Calculated properties

compound, symmetry, case, theory, remark, result
CSc₂Se(112̄0) surface, R3m, 11.4 Å thin film, PBE0, -, valence band maximum below the vacuum level 4.16 eV
GeSi₃Sn₂(100) surface, Imm2, H-capped slab of thickness 6.2 Å, PBE, -, valence band maximum below the vacuum level 4.49 eV
wurtzite SZn(112̄0) surface, P6₃mc, 7.7 Å thin film, PBE, -, mean nearest-neighbor separation 2.290 Å; geometric slab thickness excluding atomic radii 6.020 Å; closest atom–atom distance 2.263 Å
SSeW, P3̄m1, "freestanding sheet, layer number N = 1", r2SCAN+D3(BJ), -, mean nearest-neighbor separation 2.451 Å; thickness between the outermost atoms 3.228 Å; cell length a 3.236 Å
wurtzite InSb, P6₃mc, "Te substituting for Sb, Te doping level: 12.5%", LDA, -, calculated energy gap between occupied and unoccupied states 0.000 eV
Se₄Te₅, P1, "Sb substituting for Se (site 2 of 4), 1 out of 16", r2SCAN, doubtful: it includes the strain energy of another functional's geometry, energy of substitution 0.33 eV
BC8 C, -, "Al on a lattice site, 1 out of 32", LDA, doubtful: it includes the strain energy of another functional's geometry, energy of substitution 5.30 eV
CoCu₂(001) surface, I4/mmm, 16.5 Å thin film, PBEsol, -, net spin moment 0.56 μB/atom